Computed values

When CoCp(CO)2 adsorbed on hydroxylated bixbyite Y2O3(111), with 3.1 bridging OH per nm² (coverage 0.52 × 10¹⁴ cm⁻², molecular state) is calculated with r2SCAN+rVV10 (remark: a bond of the surface opens), the shortest bond length between an Co atom of the adsorbate and an Y atom of the surface is 3.33 Å, the shortest bond length between an C atom of the adsorbate and an Y atom of the surface is 2.96 Å, the shortest bond length between an O atom of the adsorbate and an Y atom of the surface is 2.33 Å, the shortest bond length between an C atom of the adsorbate and an O atom of the surface is 1.30 Å, the largest-magnitude change in Co-C bond length on adsorption (signed) is 0.174 Å and the largest-magnitude change in C-O bond length on adsorption (signed) is 0.108 Å.